First-principles data

cubic Li<sub>2</sub>S by a calculation of masses (PBEsol's bands fitted to HSE06's, without spin-orbit coupling) -> assured HSE06 electron DOS effective mass 0.84 m_0
S<sub>3</sub>Zr (#11) by a calculation of masses (PBEsol's bands fitted to HSE06's, without spin-orbit coupling) -> assured HSE06 electron DOS effective mass 1.48 m_0